Calculated properties

1. initially bare amorphous-phase HfO2 with 10.0 × 10¹⁴ S atoms/cm² incorporated in place of O, 1.20 nm² slab cell: RPBE//r2SCAN+rVV10 (remark: a rebuilt layer, which a real surface needn't reach; one patch of a glass that a learned potential made; the slab may be too thin) vacuum level shift relative to the unmodified surface, referenced to the electrostatic potential deep in the slab 1.47 eV
2. beta-Ga2O3 (C2/m), interstitial C, in the growth that favours it most, with chemical potentials relative to the elements of 0 eV for C: r2SCAN with HSE06 band edges (remark: a lower state may be missing; not checked against measurements) formation energy at the VBM for charge state +2 -1.24 eV, formation energy at the VBM for charge state +1 2.38 eV, formation energy at the VBM for charge state 0 5.24 eV